{"formula": "BiIn4SnS8", "sg": "R3m, #160", "xc": "r²SCAN+rVV10", "N(E_F) including spin-orbit coupling [per eV per atom]": 0.17}
{"formula": "Sr6MgZn5", "sg": "Cmmm, #65", "xc": "r2SCAN", "N_4d(E_F) of Sr in states/(eV·Sr atom)": 0.83, "N_3d(E_F) of Zn in states/(eV·Zn atom)": 0.004}
{"formula": "BaSnGe", "sg": "P63/mmc", "xc": "r2SCAN", "Ba 5p orbital occupancy per atom": 5.9, "Ba 5p-band center vs. E_F (occupied states) [eV]": -14.48, "Sn 5s orbital occupancy per atom": 1.5, "Sn 5s-band center vs. E_F (occupied states) [eV]": -7.75, "Sn 5p orbital occupancy per atom": 3.0, "Sn 5p-band center vs. E_F (occupied states) [eV]": -3.06}
{"formula": "SnICl", "sg": "Pnma, #62", "xc": "r²SCAN+rVV10", "B/G": 1.50, "speed of sound (longitudinal) [km s⁻¹]": 2.49, "shear wave velocity [km s⁻¹]": 1.48, "Debye-averaged speed of sound [km s⁻¹]": 1.64, "T_Debye [K]": 154, "minimum lattice thermal conductivity κ_min [W/m-K]": 0.30}